We ran PET-OMat-S (machine-learned potential) on CoNiAl$_2$ (space group Pmma) (+1% isotropic strain within the (010) plane) and found that its E(ε) − E(0) is 1.530 meV/atom and its average in-plane normal stress (+ tensile, − compressive) is 2.103 GPa.
We ran PET-OMAD-S (machine-learned potential) on Zr$_2$Ta$_2$NbCo (space group C2/m) (under uniaxial strain of -1% in the [001] direction) and found that its E(ε) − E(0) is 0.615 meV/atom and its axial stress under uniaxial loading (tensile positive) is -1.083 GPa.
When Hf$_2$W$_7$ (space group P$\bar{3}$m1) (-2% isotropic strain within the (0001) plane) is calculated with PET-OMAD-S (machine-learned potential), the E(ε) − E(0) is 14.12 meV/atom and the average in-plane normal stress (+ tensile, − compressive) is -6.880 GPa.
We ran LDA on Hg6S4SeTe (space group P3m1) (-2% uniaxial strain along [11-20]) and found that its E(ε) − E(0) is 1.252 meV/atom and its axial stress under uniaxial loading (tensile positive) is -0.815 GPa.
When Zr$_5$Se$_4$ (space group I4/m) (under uniaxial strain of +1% in the [110] direction) is calculated with PET-MAD-S 1.6 (machine-learned potential), the E(ε) − E(0) is 0.768 meV/atom and the axial stress under uniaxial loading (tensile positive) is 1.100 GPa.
When C14 TiCr2 (space group P63/mmc) (-2% biaxial strain in the (0001) plane) is calculated with PET-OMat-S (machine-learned potential), the E(ε) − E(0) is 9.445 meV/atom and the average in-plane normal stress (+ tensile, − compressive) is -5.755 GPa.
When Pb$_2$ZrTiO$_6$ (space group Pmm2) (+1.5% isotropic strain within the (001) plane) is calculated with GGA-PBEsol, the E(ε) − E(0) is 3.541 meV/atom and the average in-plane normal stress (+ tensile, − compressive) is 3.003 GPa.
When GdNi2P2 (space group I4/mmm) (-0.8% uniaxial strain along [100]) is calculated with MACE-MPA-0 (machine-learned potential), the E(ε) − E(0) is 0.645 meV/atom and the axial stress under uniaxial loading (tensile positive) is -1.798 GPa.
When SnS$_2$ (space group P2$_1$/c) (-2% isotropic strain within the (100) plane) is calculated with r2SCAN+D3(BJ), the E(ε) − E(0) is 3.253 meV/atom and the average in-plane normal stress (+ tensile, − compressive) is -0.914 GPa.
When Cs$_2$ScI$_5$ (space group P4/mmm) (under uniaxial strain of +1.5% in the [001] direction) is calculated with LAK, the E(ε) − E(0) is 1.011 meV/atom and the axial stress under uniaxial loading (tensile positive) is 0.445 GPa.
We ran MACE-MPA-0 (machine-learned potential) on HfZrTi2Nb4Ge4 (space group Amm2) (-1% uniaxial strain along [100]) and found that its E(ε) − E(0) is 1.533 meV/atom and its axial stress under uniaxial loading (tensile positive) is -2.771 GPa.
We ran r²SCAN on Os$_2$PO$_5$ (space group I4$_1$/amd) (under uniaxial strain of -3% in the [001] direction) (remark: doubtful) and found that its E(ε) − E(0) is 5.048 meV/atom.
When TaV$_5$Rh$_2$ (space group P$\bar{4}$m2) (-1% isotropic strain within the (001) plane) is calculated with PET-OMAD-S (machine-learned potential), the E(ε) − E(0) is 3.739 meV/atom and the average in-plane normal stress (+ tensile, − compressive) is -4.479 GPa.
We ran MACE-MPA-0 (machine-learned potential) on Mg$_2$CdZnS$_4$ (space group P3m1) (+2.4% (0001) biaxial strain, out-of-plane dimension fixed) and found that its E(ε) − E(0) is 10.20 meV/atom and its average in-plane normal stress (+ tensile, − compressive) is 2.789 GPa.
When PbSnTe$_2$ (space group P4/mmm) (-0.75% isotropic strain within the (001) plane) is calculated with GGA-PBEsol, the E(ε) − E(0) is 1.595 meV/atom and the average in-plane normal stress (+ tensile, − compressive) is -1.062 GPa.
When SrPdCu$_4$ (space group P$\bar{6}$m2) (+1.5% isotropic strain within the (0001) plane) is calculated with r²SCAN, the E(ε) − E(0) is 2.817 meV/atom and the average in-plane normal stress (+ tensile, − compressive) is 1.974 GPa.
When As2Se3 (space group C2/m) (+1% uniaxial strain along [010]) is calculated with rev-vdW-DF2, the E(ε) − E(0) is 0.596 meV/atom and the axial stress under uniaxial loading (tensile positive) is 0.823 GPa.
We ran SevenNet-0 (machine-learned potential) on BaSi2 (space group P4332) (-0.75% biaxial strain in the (001) plane) and found that its E(ε) − E(0) is 0.031 meV/atom and its average in-plane normal stress (+ tensile, − compressive) is -0.034 GPa.
When Sr2Fe2O5 (space group Pbcm) (-0.8% uniaxial strain along [010]) is calculated with rigid-ion Morse (force field) (remark: doubtful: it relaxed to a cell whose proportions differ from the given one's by over 8%), the E(ε) − E(0) is 0.282 meV/atom and the axial stress under uniaxial loading (tensile positive) is -0.789 GPa.
When C$_2$HgN$_2$Se$_2$ (space group P2$_1$/c) (under uniaxial strain of -1% in the [010] direction) is calculated with PET-OMAD-S+D3(BJ) (machine-learned potential), the E(ε) − E(0) is 0.090 meV/atom and the axial stress under uniaxial loading (tensile positive) is -0.153 GPa.
When cubic BaFeO3 (space group Pm-3m) (+2.4% uniaxial strain along [111]) is calculated with PET-OMat-S (machine-learned potential), the E(ε) − E(0) is 4.667 meV/atom and the axial stress under uniaxial loading (tensile positive) is 4.652 GPa.
When Sr$_2$Au$_4$AgSn$_3$ (space group P$\bar{4}$m2) (+2% (001) biaxial strain, out-of-plane dimension fixed) is calculated with PET-OMat-S (machine-learned potential), the E(ε) − E(0) is 6.766 meV/atom and the average in-plane normal stress (+ tensile, − compressive) is 2.051 GPa.
When Cs$_2$PoI$_6$ (space group Fm$\bar{3}$m) (+4.5% (110) biaxial strain, out-of-plane dimension fixed) is calculated with PET-MAD-S 1.6 (machine-learned potential), the E(ε) − E(0) is 12.66 meV/atom and the average in-plane normal stress (+ tensile, − compressive) is 0.788 GPa.
When SiO$_2$ (space group Ia$\bar{3}$d) (+1.5% (111) biaxial strain, out-of-plane dimension fixed) is calculated with BKS (force field), the E(ε) − E(0) is 6.067 meV/atom and the average in-plane normal stress (+ tensile, − compressive) is 3.618 GPa.
We ran SevenNet-l3i5 (machine-learned potential) on LaPdZn (space group Pnma) (under uniaxial strain of -2% in the [001] direction) and found that its E(ε) − E(0) is 0.929 meV/atom and its axial stress under uniaxial loading (tensile positive) is -0.636 GPa.
We ran SevenNet-0 (machine-learned potential) on Ag$_3$HfF$_7$ (space group Cm) (under uniaxial strain of +1.2% in the [100] direction) and found that its E(ε) − E(0) is 0.171 meV/atom and its axial stress under uniaxial loading (tensile positive) is 0.265 GPa.
We ran MACE-MPA-0 (machine-learned potential) on WMn$_2$B$_4$ (space group Immm) (+4.5% (010) biaxial strain, out-of-plane dimension fixed) and found that its E(ε) − E(0) is 65.13 meV/atom and its average in-plane normal stress (+ tensile, − compressive) is 25.23 GPa.
We ran GGA-PBEsol on A15 Zr$_3$Au (+3% (111) biaxial strain, out-of-plane dimension fixed) (remark: doubtful) and found that its E(ε) − E(0) is 29.71 meV/atom.
When Hg5S2Te3 (space group I-4m2) (+2.25% shear strain between [001] and [110]) is calculated with SG4, the E(ε) − E(0) is 0.710 meV/atom and the shear stress is 0.325 GPa.
When Ga$_6$NP$_5$ (space group P3m1) (-0.5% isotropic strain within the (0001) plane) is calculated with SCAN+rVV10, the E(ε) − E(0) is 0.441 meV/atom and the average in-plane normal stress (+ tensile, − compressive) is -1.121 GPa.
We ran MACE-MPA-0 (machine-learned potential) on MoCrPt$_6$ (space group P4/mmm) (+3% isotropic strain within the (100) plane) and found that its E(ε) − E(0) is 25.41 meV/atom and its average in-plane normal stress (+ tensile, − compressive) is 8.113 GPa.
When rock-salt ZnO (space group Fm-3m) (+1.5% uniaxial strain along [001], other dimensions held) is calculated with rigid-ion Morse (force field), the E(ε) − E(0) is 1.906 meV/atom and the axial stress under uniaxial loading (tensile positive) is 4.315 GPa.